DFT results

hybrid DFT (HSE06) predicts that Ag1 K1 O6 P2 (#14) has a calculated band gap of 4.84 eV.

an optimally tuned hybrid with spin-orbit coupling predicts that chalcopyrite LiAlTe2 has a calculated band gap of 3.49 eV.

Measurements on AgInSe2 (I-42d) find a band gap of 1.24 eV (chalcopyrite, direct). hybrid DFT (HSE06) gives chalcopyrite AgInSe2 a calculated band gap of 0.93 eV.

r2SCAN+rVV10 predicts that La2 Ni1 Sb2 (#194) has a calculated band gap of 0.00 eV.

hybrid DFT (HSE06) predicts that Be1 Te4 Zn3 (#121) has a calculated band gap of 2.72 eV.

hybrid DFT (HSE06) gives As2 Ca1 O6 (#162) a calculated band gap of 5.71 eV.

r2SCAN+rVV10 predicts that Ag1 C2 La1 O6 (#15) has a calculated band gap of 3.62 eV.

hybrid DFT (HSE06) gives Cu1 S2 Y1 (#156) a calculated band gap of 2.35 eV.

DFT (r2SCAN) predicts that Fe7 Pt6 (#166) has a calculated band gap of 0.00 eV.

an optimally tuned hybrid with spin-orbit coupling gives Hf1 Mg1 O3 (#161) a calculated band gap of 7.92 eV.

hybrid DFT (HSE06) predicts that Ba3 I3 Sb1 (#214) has a calculated band gap of 1.89 eV.

DFT (r2SCAN) gives Ba1 In2 Te4 (#66) a calculated band gap of 1.32 eV.